Calculated properties

| crystal | space group | case | theory | remark | result |
|---|---|---|---|---|---|
| gas-phase protonolysis TS for BBr3 + (CH3)3CNH2 → BBr2NHC(CH3)3 + HBr | - | singlet pathway | ωB97X-D3(BJ) | - | bond-forming H···Br distance 1.88 Å; Mayer bond order (MBO) of the H–Br bond being formed 0.45 |
| periclase (magnesium oxide) | - | pair made of lithium substituting for magnesium and titanium substituting for magnesium (LiMg–TiMg), charge 0, spin 1/2, about Cs symmetry, nucleus: O with 1 Ti at 2.07 Å and 5 Mg at 2.12 to 2.20 Å, 2.07 Å from the atom with the most spin | DD-PBE0 on HSE06 geometries | - | isotropic part of the ¹⁷O hyperfine tensor 1.86 MHz; anisotropic ¹⁷O hyperfine coupling constant b (A∥ = a + 2b) -0.27 MHz; ¹⁷O C_Q -0.42 MHz; ∫(ρ↑ − ρ↓) dV over the atom's Voronoi cell -0.004 electrons |
| C | Fd-3m | Ru on C's site, charge +1, spin 1/2, about D2d symmetry, nucleus: C with 4 C at 1.53 to 1.54 Å, 5.05 Å from the atom with the most spin, mean of 4 alike | PBEsol on HSE06 geometries | another electronic state than HSE06's; not a gapped ground state in this method | carbon-13 contact hyperfine coupling 0.94 MHz; anisotropic ¹³C HFC A_aniso (A∥ = A_iso + 2A_aniso) 0.00 MHz; ∫(ρ↑ − ρ↓) dV over the atom's Voronoi cell 0.004 electrons |
| amorphous InGaZnO_x (In/Ga/Zn molar ratio 3/1/2) | - | O atom (neighbours In at 2.13 Å (which has 5 O), In at 2.17 Å (5 O), Zn at 2.20 Å (5 O), In at 2.22 Å (5 O)), defect-free, melt-quenched sample 7, broadened by 1 eV, energy scale aligned to the experimental peak of ZnO | LAK with a full core hole on r2SCAN geometries | such values missed their lab check; a learned potential made the glass | O K-edge absorption onset at a cross section of 0.25 Mb 530.67 eV; centroid energy of the O K-edge absorption spectrum between 528 and 548 eV 538.29 eV; energy of the 1st of 3 peaks in the oxygen K-edge X-ray absorption spectrum 532.2 eV; E_peak (O K-edge XAS, 2nd of 3 peaks) 537.1 eV; energy of the 3rd of 3 peaks in the O K-edge XAS spectrum 540.3 eV |